First-principles data

[RPBE] P at the coincidence heterointerface formed by Ta-terminated trigonal Ta2N(0001) and Cu(111), Γ = 1/0.72 atoms/nm², 13:9 interface supercell, twisted by 13.9°, Ta2N lattice strained -1.2% and -1.2% (remark: the same calculation in r2SCAN missed its lab check; an idealized interface, with no sites tried inside the Ta2N; the conductor would break within itself first): Δ(2γ_int) per solute atom in the Rice-Wang model, solute on the Ta2N fracture surface (negative = embrittling) = -1.48 eV
[r2SCAN with HSE06 band edges] wurtzite BeO, vanadium substitutional on Be (remark: this method missed its lab check on levels): zero-phonon line for hole capture in charge state 0 = 5.40 eV, reorganization energy for hole capture by the q = 0 defect = 1.20 eV, mean phonon energy ħω for hole capture at q = 0 = 102 meV, lower bound on the HR factor for hole capture at charge 0 = 11.7, classical barrier ΔEb for non-radiative hole capture in the 0 charge state = 3.71 eV, PL FWHM (300 K, hole capture, initial charge 0) = 0.84 eV
[PBEsol on HSE06 geometries] 4H-SiC (P63mc), F on C's site next to a vacancy of Si, 4H polytype, charge -2, spin 1/2, on the hexagonal site of Si and the quasi-cubic site of C, about C1 symmetry: sum of C atomic spin populations = 0.90 electrons, sum of F atomic spin populations = 0.01 electrons, sum of Si atomic spin populations = 0.08 electrons
[PBEsol on r2SCAN+rVV10 geometries] O vacancy at the 180° domain boundary on the (100) plane in polar Pca2₁ Hf0.5Zr0.5O2, wall propagation with each O staying in its own cation tetrahedron, tetragonal mode unflipped, zero polar-layer shift, (001)-layered cations, defect charge 0, 4-fold O site at (0.25, 0.25, 0.25) of the nonpolar prototype cell, areal defect density 1/(51 Å²) (remark: not checked against measurements; the fixed cell favours places midway through a step; depends on the cell's width): easier-direction activation barrier for a domain-wall step across the defect = 0.258 eV, energy barrier for the domain wall to step through the defect in the harder direction = 0.284 eV, overall energy barrier for the domain wall to pass the defect, easier direction = 0.355 eV, overall DW propagation barrier across the defect site (harder direction) = 0.399 eV
[optB88-vdW//rev-vdW-DF2] CH2NCCH on the Al/Co-terminated (110) surface of CoAl (remark: the same calculation in rev-vdW-DF2 missed its lab check on binding energies): ΔG_ads (harmonic approximation, 200 °C, 10 Pa) = -1.77 eV, ΔG_ads (harmonic approximation, 300 °C, 10 Pa) = -1.46 eV, ΔG_ads (harmonic approximation, 400 °C, 10 Pa) = -1.17 eV
[detailed balance with unit sticking on RPBE//rev-vdW-DF2] H2 on Si-terminated HfSi(210) (b < c < a setting) (remark: the same calculation in rev-vdW-DF2 missed its lab check on binding energies): log10(kd/s⁻¹) for desorption at 200 °C = 13.2, log10(kd/s⁻¹) for desorption at 300 °C = 13.4, log10(kd/s⁻¹) for desorption at 400 °C = 13.5
[ωB97M-V/SMD//B3LYP-D4] first TS of Si-N bond scission by HF in aqueous solution (Si(NH2)2F-NHSiH3 cluster model of silicon nitride), 1 further explicit water, etchant at 1 mol/L, associative path; at this point: Si-F forms: Si–N(leaving group) Wiberg bond index = 0.82, IAO-derived charge of the silicon center = 1.91 e, intrinsic atomic orbital (IAO) charge of the departing nitrogen = -1.20 e, Wiberg bond order (WBO) of the forming silicon–fluorine bond = 0.05
[r²SCAN] a-InZnO (In:Zn = 2:1), O atom (bonded to 4 In; 3.36 Å from the defect) at an O vacancy (charge +2; the missing O was bonded to 3 In; nearest metals In at 2.2 Å, In at 2.4 Å, In at 2.6 Å, In at 3.2 Å and Zn at 3.3 Å) (remark: not checked against measurements; a learned potential made the glass; without the cell's charged background, about 0.2 eV higher per unit of positive charge; with the core hole its sign may differ): initial-state O 1s binding energy relative to the average for oxygen in the defect-free film = 0.33 eV, ΔEB(O 1s, initial state) with respect to the same site in the defect-free cell = 0.06 eV
[r²SCAN] amorphous In-Ga-Zn-O (In:Ga:Zn = 1:1:4), In atom (bonded to 6 O; 3.82 Å from the defect) at an O vacancy holding one H (charge +1; as H on metal; the missing O was bonded to 1 In and 3 Zn; nearest metals Zn at 1.7 Å, Zn at 1.9 Å, In at 2.2 Å, Zn at 2.5 Å and Ga at 3.6 Å) (remark: such values missed their lab check, which had only other elements; a learned potential made the glass): quadrupole coupling constant C_Q of ¹¹⁵In = 89 MHz, asymmetry parameter of the nuclear quadrupole interaction = 0.30
[r2SCAN+rVV10] gaseous butanethiol (BuSH), S atom (bonded to H and C), isolated molecule: interatomic distance between bonded S and H atoms = 1.34 Å, interatomic distance between bonded S and C atoms = 1.82 Å
[r2SCAN on r2SCAN+rVV10 geometries] Ge(110):H with a single H on every topmost Ge atom, surface Ge atom (bonded to 4 Ge; 2.0 Å below the surface's top heavy atom; one of 12 alike): Bader charge on Ge in the ground state = 0.00 e, q_Bader(Ge) with the core hole (hole charge included) = -0.36 e
[vdW-DF2] TiF4 adsorbed on the bare (110) facet of Mo, 0.89 intact molecules per nm² (remark: the same calculation in r2SCAN+rVV10 missed its lab check): E_slab+ads − E_slab − E_ads,free = -1.44 eV
[optB88-vdW//rev-vdW-DF2] Al(CH3)3I adsorbed on Al-terminated Al3Ti(110) (remark: the same calculation in rev-vdW-DF2 missed its lab check): energy of formation from Al(s), CH4(g), HI(g) and H2(g) = -0.48 eV
[binary-encounter-Bethe (BEB) theory on Hartree-Fock orbitals with an ωB97M-V threshold] gaseous TiH3(SH), name: trihydrido(sulfanyl)titanium (remark: not checked against measurements; Hartree-Fock's electronic state may differ from DFT's): peak value of the total electron ionisation cross-section Q_ion = 8.64 Å², electron impact energy at maximum σ_ion = 66 eV
[r2SCAN+rVV10] SiO2(101) surface in the α-cristobalite phase with a silanol number of 4.9 OH/nm² (single silanols), etch step (*O)3Ti(OH) + HF(g) + H2O(g) → (*O)3TiF + H2O(g) + H2O(g) (HF replacing OH, with H2O as the proton's relay; Ti in place of the reacting Si atom), 1.63 nm² surface cell (remark: not checked against measurements): E_rxn (non-interacting products minus non-interacting reactants) = -0.40 eV, ΔE (separated reactants → adsorbed products) = -1.81 eV, E_des (both gaseous products together) = 1.41 eV
[HSE06] monoclinic As2Se3 (P21/c), interstitial Cl, with the pure elements as reservoirs (remark: a lower state may be missing; not checked against measurements): formation energy for EF in the middle of the band gap = 0.73 eV, preferred defect charge q with the electron chemical potential at mid-gap = -1 e, defect formation energy ΔHD,q (q = +1, EF = EV) = 0.10 eV, defect formation energy ΔHD,q (q = -1, EF = EV) = 1.75 eV
[HSE06] peroxide defect formed by hole self-trapping (charge state +2) in low-density a-InGaZnO4 (5.24 g/cm³), averaged over VBM sites (remark: a learned potential made the glass; not checked against measurements, and a related check on crystals missed): (0/+2) thermodynamic transition level below the conduction band edge = 1.86 eV, (0/+2) thermodynamic transition level above the valence band edge = 0.65 eV
[r2SCAN molecular dynamics] (100)-oriented Si0.5Ge0.5 (2×1 reconstruction, starting termination of one H per dimer atom, subsequent HF uptake of 0.8 nm⁻²), recoil ejection of SiHF from the surface, single trajectory, recoil energy 7.019 eV, whole SiHF group kicked along the outward surface normal, 2 Si–Si bonds to the surface, group's Si atom 1.47 Å below the topmost atom, 1.22 nm² cell, 0 K: local moment μ(SiHF) (within atomic spheres, t = 10.3 fs) = 0.00 Bohr magnetons, local moment μ(SiHF) (within atomic spheres, t = 20.8 fs) = 0.00 Bohr magnetons, local moment μ(SiHF) (within atomic spheres, t = 34.3 fs) = 0.00 Bohr magnetons, local moment μ(SiHF) (within atomic spheres, t = 52.3 fs) = 0.00 Bohr magnetons, local moment μ(SiHF) (within atomic spheres, t = 79.3 fs) = 0.06 Bohr magnetons, local moment μ(SiHF) (within atomic spheres, t = 115.3 fs) = 0.00 Bohr magnetons
[PBEsol] H-passivated Si(001)-2×1, band of the bend of GeH bonded to Ge and two Si (4 modes per cell) at the reacting site before the step BH3(g) + H* → BH2* + H2(g) (at a surface Ge atom next to Ge), cell area 2.4 nm² (remark: not checked against measurements; rough, from few k-points): in-plane IR intensity per cell (x + y) = 1300 km/mol
[LC-ωPBE] a Si dangling bond (backed by one Ge, one O and one Si) near the interface of HfO2/SiO2 on Si0.75Ge0.25(001) strained to Si, 0.6 Å into the Si0.75Ge0.25 from interface 1, the upper (001) face of Si0.75Ge0.25 against SiO2, total charge 0, reaction: Si• + HCl → Si-Cl + H (remark: one path at one site in one model; the released atom ends up bonded, not free; an end point may not be fully relaxed; the products have a lower arrangement; not checked against measurements): EFS − E(DB⁰) − E(HCl, gas) = 0.22 eV
[rev-vdW-DF2] N in place of one Ir atom 4.6 Å below the stepped Ir(211) surface, N relaxes off the site: signed vertical distance of N above the clean slab's top atoms = -5.55 Å, off-centre displacement of the nitrogen atom = 1.01 Å, nearest-neighbor N–Ir distance = 1.98 Å, Bader charge on N = -0.68 e, maximal displacement magnitude among host atoms = 0.07 Å
[CCSD(T)//ωB97X-D3(BJ)] EI fragmentation of gaseous Rh(PH3) to Rh⁺ (Rh(PH3) + e⁻ → Rh⁺ + PH3 + 2e⁻) (remark: not checked against measurements; an atom's spin-orbit lowering may be too small): reaction threshold energy from thermochemistry at 0 K = 9.27 eV
[transition-state theory on optB88-vdW//r2SCAN+rVV10] O-Mo(NMe2)3* on amorphous Al2O3 (7.2 OH nm⁻²) formed from Mo(NMe2)4 and O-H* by HNMe2 elimination, reaction Mo(NMe2)3* + H2 → MoH(NMe2)2* + HNMe2, surface cell area 1.11 nm², p = 10 Pa (remark: not checked against measurements; a spin crossing wasn't calculated; a structure isn't fully relaxed; one patch of a glass that a learned potential made; the path was followed in a higher electronic state; the precursor's own reaction is doubtful; the slab has a lower form): log kb (base 10, backward reaction, s⁻¹) at 250 °C = 5.1, log10 of the reaction probability per surface collision at 250 °C = -9.3
[PBE0-D3(BJ)//ωB97X-D3(BJ)] gaseous ZrCp(NH2)⁻, doublet, anion of: amido(cyclopentadienyl)zirconium (remark: a ground state's spin is unsure): electronic spin-state splitting E_quartet − E_doublet = -0.07 eV